Simulation summary

Formula; Case; Functional; Remark; Normal stress (at 24% strain) [GPa]; Normal stress (at 27% strain) [GPa]
substitutionally Sc-doped Σ5 (310)[001] symmetric tilt GB in fcc Cu; one scandium atom for every 0.20 nm² of grain boundary, elongated normal to it at 0 K with transverse dimensions constrained, 40-site bicrystal of least width 3.6 Å, boundaries separated by 12 Å, strain based on the clean bicrystal's length, positive values tensile; PBEsol; not fully relaxed; 12.7; 12.9